Simulation summary

DFT-r2SCAN run on Pd2Pt5Al in I4/mmm finished: resistivity times mean free path along worst axis = 26.1 ×10⁻¹⁶ Ω m²